Co6TaTi (P4/mmm), +1.12% shear strain between [110] and [001] by PBE → density of states within about 0.2 eV of the Fermi level 1.147 states/eV per atom, energy relative to the unstrained cell 0.775 meV/atom, shear stress 1.862 GPa